[revTPSS] AlGa3Y2N6 (Cm, no. 8): volume per atom = 13.0 Å^3/atom
[MACE-MPA-0 (machine-learned potential)] SnNbSr2O6 (P4/m, no. 83): min. optical phonon freq. at Γ (imag. as negative) = 24.52 cm^-1
[TPSS] Zr2HfN3 (C2/m, no. 12), -3% uniaxial strain along [001], other dimensions held: density of states within about 0.4 eV of the Fermi energy = 0.308 states/eV per atom
[r2SCAN] GaCuOSe (R3m, no. 160): density of states within about 0.2 eV of the Fermi energy = 0.363 states/eV per atom, Fermi velocity averaged over the Fermi surface = 3.101 10⁵ m/s
[SevenNet-l3i5 (machine-learned potential)] Sn2GeSiO8 (Pm, no. 6), +3% biaxial strain in the (001) plane: volume per atom = 10.9 Å^3/atom
[PBEsol] Ti2Pt2GeSi (R3m): calculated VBM–CBM gap = 0.90 eV
[HSEsol] Mg2Li2CO (R3m, no. 160): calculated VBM–CBM gap = 0.00 eV
[r2SCAN] NiMnCoRu (Pmmm, no. 47): density of states within about 0.2 eV of the Fermi energy = 1.070 states/eV per atom, Fermi velocity averaged over the Fermi surface = 2.923 10⁵ m/s, spin polarization near the Fermi level = -2.37 %, largest single-site spin moment (m_max) = 3.516 μ_B
[PBE] TiHfS4, atomically thin sheet, +1% biaxial strain in its plane: ionization energy = 6.21 eV
[PW91] Sn2GeSi (C2/m, no. 12), +4.5% biaxial strain in the (100) plane: volume per atom = 30.8 Å^3/atom
[LDA+U] sulvanite-type TaCu3Se4, +0.8% uniaxial strain along [111]: hole effective mass (harmonic mean over directions) = 0.548 m_e, E(ε) − E(0) = 0.203 meV/atom, stress along the uniaxial loading direction (positive for tension) = 0.395 GPa
[HSE06] CuAgLi4As2 (R3m, no. 160): calculated VBM–CBM gap = 0.69 eV